Calculated properties

Formula	Symmetry	Method	Result
MgHgSe2	C2/m	DFT-HSE06	computed bandgap 1.7 eV
Ag8 Mg1	I4/mmm	DFT-r2SCAN	unscreened Drude plasma frequency ħω_p 8.22 eV; lowest plasmon energy 7.18 eV; Q_LSP (−ε′/ε″) at 633 nm 10; solar absorptance of an opaque sample 8 %; luminous transmittance of a 10 nm thick film 56 %; width of the energy range where the principal components of Re ε differ in sign 0.00 eV
Al3 Y2	Immm	DFT-r2SCAN	yttrium 4d density of states at the Fermi energy per eV per yttrium atom 0.85; aluminum 3p density of states at the Fermi energy per eV per aluminum atom 0.32
Ba8 Bi1 Sn2	C2/m	DFT-r2SCAN	log-log slope of magnetic moment versus volume 0.43; bulk modulus 15.9 GPa
Ag2 I6 Tc1	R-3	r2SCAN+rVV10	4d orbital population per Ag atom (occupied states) 9.9; Ag 4d-band center vs. VBM (occupied states) -2.91 eV; 4d orbital population per Tc atom (occupied states) 5.5; Tc 4d-band center vs. VBM (occupied states) -3.09 eV; 5p orbital population per I atom (occupied states) 5.3; I 5p-band center vs. VBM (occupied states) -2.41 eV
Fe2 Si1	P4/mmm	DFT-r2SCAN	log-log slope of magnetic moment versus volume 1.16; bulk modulus 230 GPa
Cl6 In1 Tl2 V1	P-1	r2SCAN+U+rVV10	m_e* at 10° from a 2.1 m_e; electron effective mass at 11° from the b axis 6.2 m_e
KNaV4O9·2H2O	C2/c	r2SCAN+U	formation enthalpy -2.1 eV atom⁻¹